| crystal | system | functional | remark | d_SAM (top uncoated-surface atom to top adsorbate atom, excl. H) [Å] |
|---|---|---|---|---|
| bare rutile SnO2(110) | ordered monolayer of the alcohol C10H5F17O (R-OH → RO* + H*, R = 1H,1H,2H,2H-perfluorodecyl, H* on a surface anion), 2.33 molecules per nm², 1 per cell | rev-vdW-DF2 | this kind of calculation missed its lab check; sensitive to the slab's thickness | 9.5 |
| clean (001) surface of monoclinic ZrO2 | ordered monolayer of the sulfonic acid C18H38O3S (R-SO3H → RSO3* + H*, R = octadecyl, H* on a surface anion), grafting density 2.48 molecules/nm², 2 per simulation cell | rev-vdW-DF2 | this kind of calculation missed its lab check; includes a rearrangement of the surface | 12.9 |
| bare GaN(10-10) | ordered monolayer of the amine C12H27N (R-NH2 → RNH2*, R = dodecyl), 2.43 molecules per nm², 2 per cell | rev-vdW-DF2 | this kind of calculation missed its lab check; protons moved, so the layer isn't quite the equation's product | 8.2 |
| clean W(110) | ordered monolayer of the phosphonic acid C11H23O3P (R-PO(OH)2 → RPO3H* + ½ H2, R = undec-10-enyl), grafting density 4.72 molecules/nm², 1 per simulation cell | rev-vdW-DF2 | this kind of calculation missed its lab check | 14.7 |
| clean α-Al2O3(1-102) surface | ordered monolayer of the sulfonic acid C12H26O3S (R-SO3H → RSO3* + H*, R = dodecyl, H* on a surface anion), grafting density 2.74 molecules/nm², 2 per simulation cell | rev-vdW-DF2 | this kind of calculation missed its lab check | 9.9 |
| clean Au(111) | ordered monolayer of the alcohol C12H26O (R-OH → RO* + ½ H2, R = dodecyl), grafting density 5.49 molecules/nm², 2 per simulation cell | rev-vdW-DF2 | this kind of calculation missed its lab check; without the herringbone reconstruction | 15.7 |
| bare Ta(110) | ordered monolayer of the carboxylic acid C7HF5O2 (R-COOH → RCOO* + ½ H2, R = pentafluorophenyl), 4.35 molecules per nm², 2 per cell | rev-vdW-DF2 | this kind of calculation missed its lab check; a carboxylate has bent over, and binds through its carbon too | 7.3 |
| bare Rh(111) | ordered monolayer of the carboxylic acid C12H22O2 (R-COOH → RCOO* + ½ H2, R = undec-10-enyl), 4.6 molecules per nm², 2 per cell | rev-vdW-DF2 | this kind of calculation missed its lab check | 13.7 |
| clean Pt(111) | ordered monolayer of the carboxylic acid C19H38O2 (R-COOH → RCOO* + ½ H2, R = octadecyl), grafting density 3.75 molecules/nm², 1 per simulation cell | rev-vdW-DF2 | this kind of calculation missed its lab check | 17.7 |
| clean Ag(111) | ordered monolayer of the alcohol C4H10O (R-OH → RO* + ½ H2, R = butyl), grafting density 4.63 molecules/nm², 1 per simulation cell | rev-vdW-DF2 | this kind of calculation missed its lab check | 5.6 |
| H/Si(110) (1 ML, on-top sites) | ordered monolayer of the alkene C20H40 (Si-H* + R-CH=CH2 → Si-CH2CH2R*, R = octadecyl), grafting density 4.79 molecules/nm², 2 per simulation cell | rev-vdW-DF2 | this kind of calculation missed its lab check | 21.9 |
| bare RuO2(110) surface | ordered monolayer of the alcohol C4H10O (R-OH → RO* + H*, R = butyl, H* on a surface anion), grafting density 5.1 molecules/nm², 2 per simulation cell | rev-vdW-DF2 | this kind of calculation missed its lab check; r2SCAN+rVV10's magnetism here may be an artefact; protons moved, so the layer isn't quite the equation's product; without spin, though the layer may be magnetic | 5.3 |